First-principles data

According to r²SCAN, NiCaAs$_{2}$ (Cmcm) has a nearest neighbours (Ni–As) of 2.31 Å and a nearest neighbours (Ca–As) of 3.07 Å.
According to r²SCAN, antiperovskite InNi$_{3}$N has a nearest neighbours (Ni–N) of 1.92 Å and a nearest neighbours (Ni–In) of 2.71 Å.